Computed values

OsLi4O6 (space group No. 12) by PBE => theoretical band gap 1.08 eV
CsK2P (space group Fm-3m) by AFQMC on cohesion (against r2SCAN+rVV10) => correction by AFQMC to the cohesive energy -0.13 eV per atom
Al2Co2Si (space group No. 164) by r2SCAN => theoretical band gap 0.00 eV
HfCs2F6 (space group No. 164) by G0W0@r2SCAN (with r2SCAN's spin-orbit coupling added) => theoretical least direct gap by G0W0 with spin-orbit coupling 11.62 eV, theoretical excess of the least direct gap over the band gap by G0W0 with spin-orbit coupling 0.00 eV
SnLa3Li3Si2 (space group No. 189) by r2SCAN => net moment 0.00 μB per atom
Cr2CdSe4 spinel by PBE => density 5.53 g/cm³, energy above competing phases -7 meV/atom, cohesive energy 3.35 eV/atom [observed: density 5.675 g/cm³ (spinel, 298 K)]
cubic Ca2Sn (space group Fm-3m), start: r²SCAN by GW (G0W0@r2SCAN) => theoretical band gap 1.31 eV [observed: Ca2Sn (Pnma): band gap 0.9 eV (298 K, from conductivity slope or optical absorption edge, not stated which)]
RbTiS2O8 (space group No. 12) by r2SCAN => density 2.84 g/cm³, energy above competing phases 35 meV/atom, cohesive energy 4.85 eV/atom
CeNiZn (space group P-62m) by r2SCAN => largest atomic moment 0.37 μB, magnetisation 0.09 T, size of the spin polarisation at Fermi level 20 %, lead of parallel spins over the best other order 4 meV per magnetic atom
CmHf2Ta2C5 (space group No. 12) by r2SCAN => bulk modulus 242 GPa
ZnAgF3 (space group No. 221) by r2SCAN => electronic permittivity by r2SCAN 2.85
Mn6NiCa3O16 (space group No. 8) by r2SCAN => net moment 0.00 μB per atom
N3S4Br (space group P21/m) by r2SCAN+D4 => theoretical band gap 1.56 eV
chalcopyrite AgGaS2 (space group I-42d) by HSE06 => theoretical least direct gap 2.25 eV [observed: band gap 2.73 eV (direct)]
defect chalcopyrite Al2CdTe4 by HSE06 => theoretical band gap 2.52 eV
Pb(OH)2 (space group Fdd2) by r2SCAN+rVV10 => lowest optical vibration at Γ 54 cm⁻¹, highest vibration at Γ, with the longitudinal shift 3562 cm⁻¹
V2SiB2 (space group Cmmm) by r2SCAN => energy of formation -0.59 eV per atom
CoCl2 (space group No. 122) by r2SCAN+U => density 2.74 g/cm³, energy above competing phases 47 meV/atom [observed: CoCl2 (R-3m): density 3.4 g/cm³ (298 K)]
HgFeS4C4N4 (space group No. 82) by r2SCAN => energy of formation 0.15 eV per atom
Pd3NiHg2S6 (space group No. 164) by r2SCAN+rVV10 => energy of formation -0.39 eV per atom
Al2Mn3Th (space group No. 191) by r2SCAN => density 6.82 g/cm³, cohesive energy 4.05 eV/atom, states at Fermi level 0.767 per eV per atom
K3CoF6 (space group P21/c) by r2SCAN+U => energy to give off F2 4.64 eV per molecule, mass that the first step gives off as F2 6.5 %
AlLi2B2 (space group No. 187) by PBE => energy of formation -0.11 eV per atom
monoclinic NbErO4 by r2SCAN => energy of formation -3.50 eV per atom
elpasolite Rb2NaAlF6 (space group Fm-3m) by r2SCAN => electronic permittivity by r2SCAN 2.04
Mg7Ag (space group C2/m) by r2SCAN => energy of formation -0.02 eV per atom
CeMgF6 (space group P21/c) by r2SCAN+U => shear modulus 18.5 GPa, Young's modulus 32 GPa
ScMgAgF6 (space group No. 74) by r2SCAN => energy of formation -3.38 eV per atom
VInCl3 (space group No. 74) by r2SCAN+U+rVV10 => net moment 0.00 μB per atom
defect chalcopyrite In2ZnTe4 by r2SCAN+rVV10 => density 5.72 g/cm³, energy above competing phases -25 meV/atom, cohesive energy 2.90 eV/atom [observed: density 5.83 g/cm³ (defect chalcopyrite)]
TaLi2N2 (space group No. 164) by r2SCAN => energy of formation -1.00 eV per atom
Eu2Ru3IrAs4 (space group C222) by r2SCAN => volume 19.2 Å³ per atom